Calculated properties

transition-state theory on optB88-vdW//r2SCAN+rVV10 gives the reaction Ru(tmm)(CO)3 → Ru(CO)3* + tmm* (Ru(tmm)(CO)3 = tricarbonyl(trimethylenemethane)ruthenium) at a full inhibitor layer of isopropanol (bound by iPrOH → C3H7O* + ½ H2; 3.4 per nm²), less one molecule per cell, on clean (111) facet of Cu (cell footprint 1.48 nm², gas pressure set to 10 Pa) (remark: not checked against measurements; from a constrained structure, not a true saddle; the inhibitors move aside, over an unknown barrier; the top may be a constrained point on the way into the layer; with estimated vibrations) a decadic logarithm of the rate coefficient in s⁻¹ for reaction out of the adsorbed state at 250 °C of 10.2, a log10 kr (reverse reaction, kr in s⁻¹) at 250 °C of 7.5 and a log10 of forward reaction events per site per second at 250 °C, disregarding the reverse reaction of -3.9.

transition-state theory on HSE06-D3(BJ)//r2SCAN+rVV10 predicts that the reaction [C3H7O]* + Hf(NMe2)4 → NMe2* + [C3H7O]Hf(NMe2)3 (Hf(NMe2)4 = tetrakis(dimethylamido)hafnium) at a full inhibitor layer of isopropanol (bound by iPrOH + OH* → C3H7O* + H2O; 5.0 per nm²), less one molecule per cell, on a-HfO2 (6.7 OH/nm²) (cell footprint 1.19 nm², gas pressure set to 10 Pa) (remark: not checked against measurements; an unconfirmed saddle; one patch of a glass that a learned potential made; with estimated vibrations) has a decadic logarithm of the rate coefficient in s⁻¹ for reaction out of the adsorbed state at 250 °C of -23.3.

transition-state theory on rev-vdW-DF2//r2SCAN+rVV10 predicts that the reaction O-[C3H9Si]* + Mn(iPr-amd)2 → O-Mn(iPr-amd)* + [C3H9Si]iPr-amd (Mn(iPr-amd)2 = bis(N,N'-diisopropylacetamidinato)manganese) at a full inhibitor layer of (dimethylamino)trimethylsilane (bound by SiMe3(NMe2) + H* → SiC3H9* + C2H7N; 2.8 per nm²) on a-SiO2 (4.1 OH/nm²) (cell footprint 1.45 nm², gas pressure set to 10 Pa) (remark: not checked against measurements; a higher saddle may lie on the way; an unconfirmed saddle; one patch of a glass that a learned potential made; the slab has a lower form; with estimated vibrations) has a decadic logarithm of the rate coefficient in s⁻¹ for reaction out of the adsorbed state at 250 °C of -26.1.

transition-state theory on optB88-vdW//r2SCAN+rVV10 predicts that the reaction [C4H9S]* + Hf(NMe2)4 → NMe2* + [C4H9S]Hf(NMe2)3 (Hf(NMe2)4 = tetrakis(dimethylamido)hafnium) at a full inhibitor layer of butanethiol (bound by BuSH → C4H9S* + ½ H2; 5.3 per nm²), less one molecule per cell, on (2×1)-O/W(110) with 1/2 ML of O at 3-fold sites (cell footprint 1.70 nm², gas pressure set to 10 Pa) (remark: not checked against measurements; from a constrained structure, not a true saddle; the reference layer relaxed to a lower form; with estimated vibrations) has a decadic logarithm of the rate coefficient in s⁻¹ for reaction out of the adsorbed state at 250 °C of -23.8.

transition-state theory on optB88-vdW//r2SCAN+rVV10 gives the reaction Ru(EtCp)2 → C14H17Ru* + H* (by C-H scission, with the H going to the surface's O; Ru(EtCp)2 = bis(ethylcyclopentadienyl)ruthenium) at a full inhibitor layer of (dimethylamino)trimethylsilane (bound by SiMe3(NMe2) → SiC3H9* + C2H6N*; 1.1 per nm²) on O-precovered Ru(0001) (θ = 0.25 ML, hcp hollows, 2×2 structure) (cell footprint 1.76 nm², gas pressure set to 10 Pa) (remark: not checked against measurements; from a constrained structure, not a true saddle; the inhibitors move aside, over an unknown barrier; with estimated vibrations) a decadic logarithm of the rate coefficient in s⁻¹ for reaction out of the adsorbed state at 250 °C of -9.1.